Simulation summary

reaction between surface-bound ZnCl and H that leaves Zn and HCl adsorbed on the (0001) plane of ruthenium; r²SCAN+rVV10//rev-vdW-DF2 (remark: the same calculation in rev-vdW-DF2 missed its lab check); activation barrier from the separately adsorbed reactants 1.74 eV